Calculated properties

Calculations on Co-for-Ni substitution at the (101) twin interface in MnP-type NiSi (Ni substitutional site, 1.7 Å off the boundary plane, 1 solute/1.01 nm²) with r2SCAN meta-GGA (remark: not checked against measurements) yield a segregation energy from a substitutional site in bulk NiSi (negative if bound) of 0.08 eV.
Calculations on Al substituted for Si at the Ta-terminated WC-type TaN(0001) // Pnma NiSi(010) coincidence interface (most compressed Si site substituted (one solute per 1.42 nm²), 5:19 commensurate cells, misorientation 7.4°, TaN strains 3.5% and -3%) with r2SCAN meta-GGA (remark: not checked against measurements; an idealized interface, with no sites tried inside the TaN) yield a segregation energy from a substitutional site in bulk NiSi (negative if bound) of 0.61 eV.